DFT results

r2SCAN run on sodium mercury fluoride (Na2HgF6) (Pnnm) finished: mass per unit volume = 4.20 g/cm^3, formation energy with respect to competing phases = 20 meV per atom, E_coh per atom = 2.79 eV/atom
r2SCAN run on barium niobium nitride (Ba2NbN3) (C2/c) finished: mass per unit volume = 5.62 g/cm^3, formation energy with respect to competing phases = -116 meV per atom, E_coh per atom = 5.40 eV/atom
r2SCAN+rVV10 run on La3CuGeSe7 (P63) finished: mass per unit volume = 6.00 g/cm^3, formation energy with respect to competing phases = -48 meV per atom, E_coh per atom = 4.96 eV/atom
r2SCAN run on TbCoC (P42/mmc) finished: mass per unit volume = 8.28 g/cm^3, formation energy with respect to competing phases = -29 meV per atom, DOS(E_F) = 0.23 per eV per atom
r2SCAN run on ZnAlSbTe (Pmn21) finished: mass per unit volume = 4.89 g/cm^3, formation energy with respect to competing phases = 9 meV per atom, E_coh per atom = 2.88 eV/atom
r2SCAN+rVV10 run on BiSc(BO3)2 (R-3) finished: mass per unit volume = 5.46 g/cm^3, formation energy with respect to competing phases = 3 meV per atom, E_coh per atom = 6.33 eV/atom
r2SCAN run on ScCuSi (Pnma) finished: mass per unit volume = 4.87 g/cm^3, formation energy with respect to competing phases = -42 meV per atom, E_coh per atom = 4.89 eV/atom, DOS(E_F) = 0.30 per eV per atom; vs experiment: density = 4.81 g/cm³ (TiNiSi type, X-ray density, X-ray diffraction)
r2SCAN+rVV10 run on ZnAlAsSe (R3m) finished: mass per unit volume = 4.53 g/cm^3, formation energy with respect to competing phases = 1 meV per atom, E_coh per atom = 3.51 eV/atom
r2SCAN run on CaMgGeO4 olivine finished: mass per unit volume = 3.73 g/cm^3, formation energy with respect to competing phases = 2 meV per atom, E_coh per atom = 5.39 eV/atom
r2SCAN+rVV10 run on Sr-Ga compound Sr2Ga3 (Cmcm) finished: mass per unit volume = 4.65 g/cm^3, formation energy with respect to competing phases = 10 meV per atom, E_coh per atom = 3.15 eV/atom, DOS(E_F) = 0.49 per eV per atom
r2SCAN run on YMn6Sn6 (P6/mmm) finished: mass per unit volume = 7.35 g/cm^3, formation energy with respect to competing phases = 4 meV per atom, E_coh per atom = 3.50 eV/atom, DOS(E_F) = 0.63 per eV per atom
r2SCAN run on ZrNbCu (P4/nmm) finished: mass per unit volume = 7.83 g/cm^3, formation energy with respect to competing phases = 34 meV per atom, E_coh per atom = 5.41 eV/atom, DOS(E_F) = 0.84 per eV per atom
r2SCAN run on La2Si3O9 (P63/m) finished: mass per unit volume = 4.15 g/cm^3, formation energy with respect to competing phases = 43 meV per atom, E_coh per atom = 6.73 eV/atom
r2SCAN+rVV10 run on potassium silver niobium sulfide (K2AgNbS4) (Fddd) finished: mass per unit volume = 3.15 g/cm^3, formation energy with respect to competing phases = -4 meV per atom, E_coh per atom = 4.16 eV/atom
r2SCAN run on lanthanum platinum germanide (La2PtGe) (Amm2) finished: mass per unit volume = 8.56 g/cm^3, formation energy with respect to competing phases = 29 meV per atom, E_coh per atom = 5.45 eV/atom, DOS(E_F) = 0.38 per eV per atom
r2SCAN run on In2AsS (P4/mmm) finished: mass per unit volume = 6.25 g/cm^3, formation energy with respect to competing phases = 109 meV per atom, E_coh per atom = 3.09 eV/atom, DOS(E_F) = 0.23 per eV per atom
r2SCAN run on Ag3PSe4 (Pmn21) finished: mass per unit volume = 5.71 g/cm^3, formation energy with respect to competing phases = 2 meV per atom, E_coh per atom = 2.92 eV/atom
r2SCAN run on AgScSeS (R3m) finished: mass per unit volume = 4.90 g/cm^3, formation energy with respect to competing phases = 16 meV per atom, E_coh per atom = 4.45 eV/atom
PBEsol run on B11 TiAu (P4/nmm) finished: mass per unit volume = 12.37 g/cm^3, formation energy with respect to competing phases = -10 meV per atom, DOS(E_F) = 0.51 per eV per atom
r2SCAN+rVV10 run on zinc tin bismuth arsenide (ZnSnBiAs) (R3m) finished: mass per unit volume = 6.56 g/cm^3, formation energy with respect to competing phases = 154 meV per atom, E_coh per atom = 2.66 eV/atom, DOS(E_F) = 0.26 per eV per atom
LDA run on indium gallium telluride (InGa2Te3) (C2/m) finished: mass per unit volume = 5.87 g/cm^3, formation energy with respect to competing phases = 18 meV per atom
r2SCAN+rVV10 run on Y-Cu-In compound YCuIn2 (Cmcm) finished: mass per unit volume = 7.53 g/cm^3, formation energy with respect to competing phases = 29 meV per atom, E_coh per atom = 3.89 eV/atom, DOS(E_F) = 0.38 per eV per atom
r2SCAN+rVV10 run on KNd(CO3)2 (Pmn21) finished: mass per unit volume = 3.80 g/cm^3, formation energy with respect to competing phases = -36 meV per atom
r2SCAN+U run on magnesium nickel tantalum oxide (Mg2NiTa2O8) (C2/c) finished: mass per unit volume = 6.96 g/cm^3, formation energy with respect to competing phases = 28 meV per atom
r2SCAN run on YPd2B2C (I4/mmm) finished: mass per unit volume = 7.33 g/cm^3, formation energy with respect to competing phases = 63 meV per atom, E_coh per atom = 5.93 eV/atom, DOS(E_F) = 0.47 per eV per atom
r2SCAN+rVV10 run on Th4GeAs3 (Cmmm) finished: mass per unit volume = 9.34 g/cm^3, formation energy with respect to competing phases = 1 meV per atom, E_coh per atom = 6.25 eV/atom, DOS(E_F) = 0.53 per eV per atom
r2SCAN run on LaRh2GeP (P4/nmm) finished: mass per unit volume = 8.47 g/cm^3, formation energy with respect to competing phases = 22 meV per atom, E_coh per atom = 5.50 eV/atom, DOS(E_F) = 0.56 per eV per atom
r2SCAN+U run on AgAsO4 (C2/c) finished: mass per unit volume = 4.57 g/cm^3, formation energy with respect to competing phases = 56 meV per atom
r2SCAN run on Sc-Pt-In compound ScPtIn (P-62m) finished: mass per unit volume = 10.12 g/cm^3, formation energy with respect to competing phases = -30 meV per atom, E_coh per atom = 5.05 eV/atom, DOS(E_F) = 0.75 per eV per atom
r2SCAN run on strontium gadolinium oxide (SrGd2O4) (Pnma) finished: mass per unit volume = 7.31 g/cm^3, formation energy with respect to competing phases = -1 meV per atom, E_coh per atom = 6.54 eV/atom
PBEsol run on TiV3 (Cmmm) finished: mass per unit volume = 6.04 g/cm^3, formation energy with respect to competing phases = 64 meV per atom, DOS(E_F) = 1.73 per eV per atom
r2SCAN run on barium copper oxide (BaCuO2) (Cmcm) finished: mass per unit volume = 5.87 g/cm^3, formation energy with respect to competing phases = -26 meV per atom, E_coh per atom = 4.77 eV/atom